Computed values

With DFT-r2SCAN, we obtain for Tm2Ru3Ge5 (space group Ibam) a small-sphere absorption in water over the 400–700 nm range of 9.8 μm²/μm³ and a small-sphere absorption in water over the 700–1350 nm range of 4.9 μm²/μm³.
With r2SCAN+rVV10, we obtain for CsPaTe2Cl (space group P21/m, monoclinic) a heat of formation of -1.55 eV/atom.
Calculations on NpCo2B6 (space group Immm, orthorhombic) with DFT-r2SCAN yield a 6d orbital population per Np atom (occupied states) of 2.3, a normalized first moment of the occupied Np 6d projected density of states about E_F of -5.12 eV, a 5f orbital population per Np atom (occupied states) of 4.1, a normalized first moment of the occupied Np 5f projected density of states about E_F of -1.10 eV, a 3d orbital population per Co atom (occupied states) of 7.8 and a normalized first moment of the occupied Co 3d projected density of states about E_F of -2.76 eV.
With DFT-r2SCAN, we obtain for Ba2TaNb4O9 (space group P4/mmm, tetragonal) a ρλ product along the least favorable axis of 326 ×10⁻¹⁶ Ω m².
Calculations on Mg4CoO5 (space group P-1, triclinic) with DFT-HSE06 yield a calculated E_gap of 4.47 eV.
Calculations on K3Sb (space group P63/mmc, hexagonal) with r2SCAN + spin-orbit coupling yield a spin-splitting energy ΔE (VB) of 0.00 meV, a spin-splitting coefficient α_VB of 0.00 eV Å, a conduction-band spin splitting Δ_c of 0.00 meV and a spin-splitting parameter α of the conduction band of 0.00 eV Å.
Calculations on Sc5Co2Te (space group I4/mcm, tetragonal) with DFT-r2SCAN yield a ρλ product along the least favorable axis of 40.2 ×10⁻¹⁶ Ω m² and a transport spin polarization P_t of 7 %.
With DFT-r2SCAN, we obtain for LaPtAlGe (space group Cmcm) a rigidity modulus of 34.9 GPa, an elastic modulus of 94.1 GPa, a ν of 0.35, a density ρ of 8.53 g/cm^3, a bulk modulus (K) of 104 GPa and a Ranganathan–Ostoja-Starzewski anisotropy index of 0.49.
With DFT-r2SCAN, we obtain for Zr3Ru2Rh (space group P4/mmm, tetragonal) a mean imaginary part of the interband dielectric function from 800 to 2500 nm of 37.
Calculations on NiPd3Cu2 (space group Cmmm) with DFT-r2SCAN yield an intraband plasma frequency of 4.96 eV, an rms Fermi velocity ⟨v_F²⟩^(1/2) of 5.29 ×10⁵ m/s, a figure of merit ρ_0λ of 14.5 ×10⁻¹⁶ Ω m², a lowest plasma frequency ω_p of 4.79 eV, a ħω_p (max) of 5.16 eV and a ρ × λ (best axis) of 11.9 ×10⁻¹⁶ Ω m².
Calculations on CuTaO3F (space group P-1, triclinic) with r2SCAN+U yield a heat of formation of -2.48 eV/atom.
Calculations on Mn3RhSe6 (space group R3) with DFT-r2SCAN yield a mean Mn Bader volume of 11.4 Å³, a mean Rh Bader volume of 15.7 Å³ and a mean Se Bader volume of 25.9 Å³.